KFeCoAs₂ [P4/nmm, No. 129]; r2SCAN; ΔE_f -0.4 eV atom⁻¹
Mg₂In₂Pb [I4/mmm, No. 139]; r2SCAN; net magnetization 0.0 μB per atom
rock-salt RbF [Fm-3m]; r2SCAN; density ρ 3.88 g/cm^3; decomposition energy (negative if stable) -1401 meV/atom; crystal binding energy relative to isolated atoms 3.68 eV atom⁻¹ [experimental value: density 3.844 g/cm³ (NaCl structure, 298 K, X-ray density, X-ray diffraction), cohesive energy 3.55 eV per atom]
NiWO4 [P2/c]; r²SCAN+U; density ρ 7.91 g/cm^3; decomposition energy (negative if stable) -62 meV/atom